Computed values

Compound	Symmetry	System	Functional	Remark	Result
Si	Fd-3m	W on Si's site at the 90° Shockley partial, Burgers vector 1/6⟨112⟩, line along ⟨110⟩, glide plane (111), core structure: glide set, with the double-period reconstruction, one defect per 15.4 Å of line	r²SCAN	-	distance from W to its nearest atom (at the core, charge -1) 2.33 Å; Löwdin charge of W (at the core, charge -1) 0.27 e; Hirshfeld moment of W (at the core, charge -1) 0.67 μB; distance of its best site from the core's centre (charge -1) 0.3 Å; excess Voronoi volume of its best site in the clean core (charge -1) 2.3 %
Al(CH3)F2 adsorbed on Al/Ru-terminated RuAl(110)	-	-	rev-vdW-DF2	-	longest Al-F bond length within the adsorbate 1.81 Å
gaseous SnF(dmamp)	-	name: (1-dimethylamino-2-methyl-2-propoxo)fluorotin	G0W0@ωB97X-D3(BJ)//ωB97X-D3(BJ)	not checked against measurements	binding energy of occupied level 14 (counted from the highest, with levels of like energy grouped) 15.3 eV; binding energy of occupied level 15 (counted from the highest, with levels of like energy grouped) 16.8 eV; binding energy of occupied level 16 (counted from the highest, with levels of like energy grouped) 17.4 eV; binding energy of occupied level 17 (counted from the highest, with levels of like energy grouped) 18.2 eV; binding energy of occupied level 18 (counted from the highest, with levels of like energy grouped) 20.5 eV; binding energy of occupied level 19 (counted from the highest, with levels of like energy grouped) 22.2 eV
the gas-phase reaction Hf(CH3)2Cp2 + SiH3NHSiH3 → Hf(N(SiH3)2)(CH3)2Cp + CpH	-	second reactant: a molecular model of an imide bridge; surface modeled: silicon nitride	ωB97X-D3(BJ)	-	reaction entropy at 298 K and 1 bar 28.1 J/(mol K)
zinc-blende AlAs	F-43m	C on As's site next to a vacancy of As, charge +2, Cs symmetry, local vibrational mode: the 6th highest of 8, in a phonon gap	r²SCAN	its lab check passed, but had no case like this; the structure may be metastable in r2SCAN	harmonic wavenumber 268 cm-1; harmonic wavenumber (¹³C in place of ¹²C at the defect's C) 267 cm-1
amorphous In-Ga-Zn oxide (In:Ga:Zn = 3:2:1)	-	O atom (bonded to 3 In, 1 Ga and 1 Zn; 2.83 Å from the defect) at an O vacancy (charge +2; the missing O was bonded to 1 In, 1 Ga and 1 Zn; nearest metals In at 2.2 Å, Ga at 2.5 Å, Zn at 2.7 Å, Zn at 2.7 Å and In at 3.5 Å)	HSE06 on r²SCAN geometries	such values missed their lab check; a learned potential made the glass	quadrupole coupling C_Q of ¹⁷O -4.25 MHz
baddeleyite-type HfO2	-	Y dopant on a Hf site adjacent to a C dopant on an O site, charge 0, spin 1/2, on the O site with 3 Hf at a mean 2.08 Å, about C1 symmetry, nucleus: Hf with 6 O at 2.07 to 2.27 Å and 1 C at 2.23 Å, 2.23 Å from the atom with the most spin	PBEsol on HSE06 geometries	the isotropic part lacks core polarization	isotropic ¹⁷⁷Hf hyperfine coupling a -16.3 MHz; axial ¹⁷⁷Hf hyperfine coupling b (A∥ = a + 2b) 1.19 MHz
cleavage of the Si-N bond in Si(NH2)3-NH2 (a Si3N4 model cluster) by aqueous F⁻	-	4 extra explicit H2O, [etchant] = 1 M, associative pathway	ωB97M-V/SMD//B3LYP-D4	this method missed its lab check	electronic energy of the reactant complex relative to the separated reactants -44.9 kJ/mol; electronic energy of the first transition state relative to the separated reactants (Si-F forms) -13.7 kJ/mol; electronic energy of the first intermediate relative to the separated reactants (adduct) -29.3 kJ/mol; electronic energy of the second transition state relative to the separated reactants (H transfer) -18.1 kJ/mol; electronic energy of the second intermediate relative to the separated reactants (adduct) -43.8 kJ/mol; electronic energy of the third intermediate relative to the separated reactants (adduct) -43.8 kJ/mol
aqueous conversion of [Ti(C6H4O2)(OH)(H2O)4]⁺ (pentagonal bipyramidal, singlet, ligand bound by 2 phenolic O) to [Ti(C6H5O2)(OH)2(H2O)3]⁺ (octahedral, singlet, ligand bound by 1 phenolic O, protonated at phenolic O)	-	balanced by liquid water; ligand, in any protonation state: catecholate	LC-ωPBE-D3(BJ)/SMD//B3LYP-D4 with no outer waters	not checked against measurements	standard Gibbs energy change at 25 °C -14.7 kJ/mol
densified amorphous SiO2	-	reaction Si-O + H2 → Si-H + H-O of one molecule with one Si-O bond, at one 1.63 Å bond picked as typical, with the attacked Si bonded to 4 O, and the leaving O to 2 Si at an angle of 131° to the bond	PBE0-D3(BJ) on r²SCAN+rVV10 geometries	the glass is a bond-switching model; a higher saddle may lie on the way	calculated gap of the cell at Γ (at the transition state) 7.08 eV
reaction Ru(Me-amd)2(CO)2* → Ru(CH3NC(CH3)NCH2)(Me-amd)(CO)2* + H* on Ru(0001) precovered with 5.0 CH3 per nm²	-	1.59 nm² cell, Me-amd: N,N'-dimethylacetamidinate	optB88-vdW//rev-vdW-DF2	the same calculation in rev-vdW-DF2 missed its lab check on clean surfaces' barriers; any barrier to entering the layer is left out	energy of the transition state relative to the gas-phase reactant -1.76 eV
non-crystalline In-Ga oxide of metal composition In:Ga = 1:2	-	O atom (bonded to 3 Ga at 1.85 to 1.94 Å), defect-free, melt-quenched sample 7	LAK on r²SCAN geometries	such values missed their lab check; a learned potential made the glass	quadrupole coupling C_Q of ¹⁷O 5.83 MHz
zincblende GaAs	-	H in an interstitial position adjacent to a Si dopant on a Ga site, charge +1, spin 1/2, about C3v symmetry, nucleus: As with 4 Ga at 2.44 to 2.45 Å, 8.5 Å from the atom with the most spin, mean of 3 alike	r²SCAN on HSE06 geometries	this charge is never the stable one; the isotropic part lacks core polarization; in a test radical the isotropic part was over 25% off the all-electron value	isotropic ⁷⁵As hyperfine coupling a 17.3 MHz; axial ⁷⁵As hyperfine coupling b (A∥ = a + 2b) 2.59 MHz
silicon vacancy close to the interface between a SiO2 overlayer and 4H-SiC(1-100)	-	1.1 Å into 4H-SiC from interface 2, site bonded to 3 C + 1 O	HISS	one site in one model; the defect moves or rebonds away from this site; the same calculation in HSE06 missed its lab check	transition level above valence band of 4H-SiC (+2/+1) 1.55 eV; transition level above valence band of 4H-SiC (+1/0) 2.08 eV
rutile SnO2	P42/mnm	Y on Sn's site, charge 0, spin 1/2, about Cs symmetry, nucleus: Sn with 6 O at 1.99 to 2.15 Å, 2.15 Å from the atom with the most spin	HSE	the isotropic part lacks core polarization	principal ¹¹⁹Sn hyperfine value (smallest in size) 96.3 MHz; principal ¹¹⁹Sn hyperfine value (middle in size) 104 MHz; principal ¹¹⁹Sn hyperfine value (largest in size) 116 MHz
the reaction Al(CH3CH(CH2)CH3)(CH2CHCH2)* → Al(CH2CHCH2)* + CH3CH(CH2)CH3* on Al-terminated NiAl(100)	-	-	rev-vdW-DF2	this method missed its lab check	activation barrier from the adsorbed reactant 1.01 eV
cubic Nb	Im-3m, no. 229	Cl bound to a monovacancy, equilibrated vacancies, P_HCl = P_H2 = 1 bar, provided no compound phase forms	PBEsol on rescaled r²SCAN geometries	not checked against measurements	log10 of the solubility in Cl atoms per host atom (100 °C) -28.7; log10 of the solubility in Cl atoms per host atom (400 °C) -17.6; log10 of the solubility in Cl atoms per host atom (800 °C) -12.4
non-crystalline In-Zn oxide of metal composition In:Zn = 5:1	-	In atom (bonded to 5 O at 2.09 to 2.22 Å) (the lower in coupling of 2 such), defect-free, melt-quenched sample 6	r²SCAN with semicore states	such values missed their lab check, which had only other elements; a learned potential made the glass	quadrupole coupling C_Q of ¹¹⁵In 155 MHz
adsorbed Ag 6-mer on O-modified W(110) (2×1 adlayer, θ = 1/2, threefold-coordinated sites)	-	most stable configuration found, no reaction with the surface	GGA-PBEsol	the same calculation in r2SCAN+rVV10 missed its lab check; a larger cell may hold a lower, longer shape	binding energy per atom against isolated adatoms (positive if bound) 0.02 eV; energy to detach one atom as an isolated adatom 0.05 eV; energy per atom relative to the bulk metal 0.61 eV; binding energy per atom against free atoms (positive if bound) 2.48 eV; energy to split into adsorbed clusters of 4 and 2 atoms -0.24 eV; energy to split into adsorbed clusters of 3 and 3 atoms -0.89 eV
Al(CH3)2Cp adsorbed on Al-terminated Ni2Al3(10-11)	-	-	detailed balance with unit sticking on r²SCAN+rVV10//rev-vdW-DF2	the same calculation in rev-vdW-DF2 missed its lab check on binding energies; an adsorbate's ring lies on the surface, and has nearly left its metal	log10 of the desorption rate constant in s⁻¹ (200 °C) -0.4; log10 of the desorption rate constant in s⁻¹ (300 °C) 3.2; log10 of the desorption rate constant in s⁻¹ (400 °C) 5.7
the reaction C2H2* + O* → CHC* + OH* on Ir(100)	-	-	harmonic transition-state theory on rev-vdW-DF2	this method missed its lab check on barriers	log10 of the forward rate constant in s⁻¹ (200 °C, per site at unit coverages) 0.0; log10 of the forward rate constant in s⁻¹ (300 °C, per site at unit coverages) 2.3; log10 of the forward rate constant in s⁻¹ (400 °C, per site at unit coverages) 3.9; log10 of the backward rate constant in s⁻¹ (300 °C, per site at unit coverages) 3.6
reaction AlH2(dmap)* → AlH(dmap)* + H* on Al/Cu-terminated η2-CuAl(001) (axes b < c < a)	-	dmap: 1-dimethylamino-2-propoxide	rev-vdW-DF2	-	Al-H distance in the transition state (breaking bond) 2.87 Å; magnitude of the transition state's imaginary frequency (rigid slab) 194 cm-1; zero-point correction to the forward barrier -0.07 eV
the aqueous equilibrium [Fe(H2O)6]³⁺ + C7H4O3²⁻ ⇌ [Fe(C7H4O3)(H2O)4]⁺ + 2 H2O	-	ligand, in any protonation state: salicylate	ωB97M-V/SMD//B3LYP-D4 with 12 explicit outer waters	this method missed its lab check; the method's mean absolute error on like measurements is 2.5 log units	log10 of the binding constant at 25 °C 18.0; standard Gibbs energy of reaction at 25 °C -102.9 kJ/mol
clean (111)A surface of InP with 2×2 reconstruction	-	reaction P2(g) → P2* (adsorption of a growth species), 1.80 nm² slab cell	RPBE//r²SCAN+rVV10	not checked against measurements	adsorption energy (negative if bound) -0.40 eV